formula & system & method & remark & wave number (harmonic) [cm-1] \\
\hline
hydroxylated α-quartz SiO$_{2}$(10$\bar{1}$0) with 7.6 vicinal Si–OH per nm² & band of the O-H stretch of hydrogen-bonded OH bonded to Hf and Si (the lower in wavenumber of 2 such; one mode per cell) at the reacting site after the step O-H* + HfCl4 → O-HfCl3* + HCl, cell area 1.3 nm² & rev-vdW-DF2 & such values missed their lab check in r2SCAN+rVV10; the product may have lower forms & 3193 \\